Simulation summary

Al1 N1 [P63mc, #186], decohesion at a (10-10) layer of interstitial iron atoms, wurtzite structure, 1.62 Fe per nm² or 1 per 4 primitive cells of the plane, neutral cell, cut between atomic planes 1.79 Å apart, with Al and N outermost on both sides / HSE06 on r2SCAN geometries (remark: not checked against measurements; may depend on the slab's thickness) / change in relaxed ideal work of fracture per Fe atom (energy at the new surface minus that in the bulk, negative if embrittling) -4.95 eV / relative change in relaxed cleavage energy compared with the pristine crystal -27.5 % / relaxed cleavage energy (sum over both faces) 3.39 J m⁻²